Computed values

HSEsol gives a (11$\bar{2}$0) slab of Bi$_{2}$SY$_{3}$ [P$\bar{3}$m1] (8.4 Å thick) (remark: doubtful) a work function of 3.59 eV.
r2SCAN gives a (11$\bar{2}$0) slab of Au$_{2}$BaGa$_{2}$Hf [P$\bar{6}$m2] (6.7 Å thick) a work function of 3.27 eV.
PBEsol gives S substituting for P in a sheet of CrPO5 (1 in 4) a work function of 5.63 eV.
r2SCAN+SOC predicts that a (001) slab of InNbTi$_{2}$ [Cmcm] (4.7 Å thick) (remark: doubtful: the cells may differ in a second way, such as a distortion that only some of them made, so their differences needn't come from the stated change) has a work function of 4.40 eV.
LDA+U predicts that a (010) slab of Mn$_{3}$NaO$_{6}$ [C2/m] (12.6 Å thick) has a work function of 4.51 eV.
HSEsol gives the (100) surface of ZrAg2 [I4/mmm] (8.8 Å film) a work function of 3.96 eV.
PBEsol predicts that the (100) surface of ScRuNiSi2 [I-4m2] (9.6 Å film) has a work function of 4.58 eV.
r2SCAN predicts that a (001) slab of CoCrP [Pnma] (13.1 Å thick) (remark: doubtful) has a work function of 4.41 eV.
PBEsol predicts that a (010)-oriented film of MgPPd$_{3}$ (film thickness ~8 Å, plane indexed on the ordered lattice) has a work function of 4.54 eV.
LDA predicts that the (100) surface of NbRh [Pmma] (13.6 Å film) has a work function of 4.54 eV.
LDA gives a (001) slab of Al$_{5}$Se$_{8}$ [F$\bar{4}$3m] (5.2 Å thick) a work function of 5.72 eV.
LDA gives a (110) slab of CoGe$_{4}$Mo [Pmc2$_{1}$] (9.5 Å thick) a work function of 4.77 eV.
PBEsol gives a (010) slab of Al$_{3}$TaTi$_{2}$ [Cmmm] (17.8 Å thick) a work function of 4.01 eV.
r2SCAN+rVV10 predicts that a (10$\bar{1}$0) slab of Cr$_{4}$Mo$_{3}$V$_{2}$ [P$\bar{3}$m1] (7.3 Å thick) has a work function of 4.20 eV.
HSE12+SOC gives the (101) surface of InBi [P4/nmm] (13.8 Å film) a work function of 3.97 eV.
r2SCAN predicts that the (100) surface of CaRuCoAs2 [I-4m2] (7.9 Å film) has a work function of 4.25 eV.
r2SCAN predicts that a (001) slab of Au$_{6}$BiSn$_{2}$ [C2/c] (14.0 Å thick) has a work function of 4.30 eV.
r2SCAN gives a (101) slab of Ge$_{2}$Ti$_{2}$V [P4/mbm] (6.2 Å thick) a work function of 4.05 eV.
mBEEF predicts that a free-standing 2D crystal of S$_{3}$TaTeW (remark: doubtful) has a work function of 5.94 eV.
HSE06 predicts that a (0001) slab of Co$_{3}$FeNi$_{3}$ [P6$_{3}$/m] (10.0 Å thick) (remark: doubtful) has a work function of 4.43 eV.
LDA gives a (110) slab of Al$_{3}$V$_{2}$ [P4/m] (8.5 Å thick) a work function of 3.93 eV.
r2SCAN+D3(BJ) predicts that a (100) slab of As$_{2}$CaLa$_{2}$ [P4/mbm] (4.0 Å thick) has a work function of 3.08 eV.
PBEsol gives a (11$\bar{2}$0) slab of AgNiS$_{2}$ [P6$_{3}$/mmc] (8.3 Å thick) a work function of 5.13 eV.
LDA gives a (110) slab of AsSc$_{4}$Se$_{4}$ [I4/m] (6.0 Å thick) a work function of 4.11 eV.